DFT results

Formula & System & Functional & Shortest distance from the molecule's O to the surface's Ti [Å] & Height of the precursor's Ru relative to the undisturbed layer's topmost non-H atom [Å] & net Bader charge of the adsorbed molecule [e] \\
\hline
bare TiN(100) & tricarbonyl(trimethylenemethane)ruthenium adsorbed on a full inhibitor layer of imidazole (bound by imidazole → C3H3N2* + ½ H2; 3.9 per nm²), less one molecule per cell,, 1.78 nm² cell & r2SCAN+rVV10 & 2.28 & -0.2 & -0.02 \\